DFT results

Compound  System  Functional  Remark  Result
reaction Ru(CH2CHCHCH2)(PhEt)* → Ru(cyclo[C(CHCH3)CHCHCHCHCH])(CH2CHCHCH2)* + H* on Ru(10-11)  PhEt: ethylbenzene  harmonic transition-state theory on RPBE//rev-vdW-DF2  a bond is so stretched that an adsorbate may be little more than its pieces  log10(k_rev/s⁻¹) at 300 °C, per site at unit coverages 2.3
the reaction Rh(EtCp)(cod)* + O* → Rh(cyclo[C(CHCH3)CHCHCHCH])(cod)* + OH* on Rh(111)  cod: 1,5-cyclooctadiene  harmonic transition-state theory on RPBE//rev-vdW-DF2  an adsorbate's ring lies on the surface, and has nearly left its metal; the barrier may be too low, as DFT didn't follow the whole path  log10(k_rev/s⁻¹) at 300 °C, per site at unit coverages 2.1
reaction Ir(MeCp)(chd)* + O* → Ir(cyclo[CH2CHCHCHCHCH])(MeCp)* + OH* on Ir(111)  chd: 1,3-cyclohexadiene  harmonic transition-state theory on rev-vdW-DF2  this method missed its lab check on barriers; an adsorbate's ring lies on the surface, and has nearly left its metal  log10(k_rev/s⁻¹) at 300 °C, per site at unit coverages -17.8
dissociation of adsorbed SiH4 into adsorbed SiH3 and H on Cl-precovered Mo(321) (7.2 Cl atoms per nm²)  1.11 nm² cell  harmonic transition-state theory on r2SCAN+rVV10//rev-vdW-DF2  the same calculation in rev-vdW-DF2 missed its lab check on clean surfaces' barriers  log10(k_rev/s⁻¹) at 300 °C, per site at unit coverages -1.6; log10 of the reactive uptake coefficient at 300 °C, excluding site blocking by the layer 0.0